Calculated properties

| Crystal | Functional | Interfacial separation [Å] |
|---|---|---|
| Be (0001)/CaF2 (110) interface | r²SCAN+rVV10 | 2.25 |
| CuAu (101)/LaInO3 (100) interface | r²SCAN+rVV10 | 1.69 |
| Nb (110)/C54-type TiSi2 (111) interface | r²SCAN+rVV10 | 1.79 |
| Zr (0001)/SnO2 (110) interface | r²SCAN+rVV10 | 1.28 |
| Re(0001) on ZrO2(111) (baddeleyite structure) | r²SCAN+rVV10 | 1.39 |
| Co (0001)/CaTiO3 (001) interface | r²SCAN+rVV10 | 1.47 |
| Rh (111)/corundum-type Ga2O3 (11−20) interface | r²SCAN+rVV10 | 1.84 |
| Mo(110) on La2SiO5(−101) (X1 oxyorthosilicate structure) | r²SCAN+rVV10 | 1.71 |
| Pb(001) on InTaO4(010) (wolframite structure) | r²SCAN+rVV10 | 2.40 |
| Mo (110)/baddeleyite-type HfO2 (−111) interface | r²SCAN+rVV10 | 1.54 |
| Ir (111)/Ta2O5 (100) interface | r²SCAN+rVV10 | 2.05 |
| In (101)/CaF2 (110) interface | r²SCAN+rVV10 | 2.85 |
| Sc(0001) on Pd2Si(11−21) (Fe2P structure) | r²SCAN+rVV10 | 2.01 |
| Al (001)/corundum-type Al2O3 (11−20) interface | r²SCAN+rVV10 | 1.67 |
| Ag (001)/ZnTiO3 (10−14) interface | r²SCAN+rVV10 | 1.79 |
| In(101) on Li3PO4(010) (lithiophosphate structure) | r²SCAN+rVV10 | 2.90 |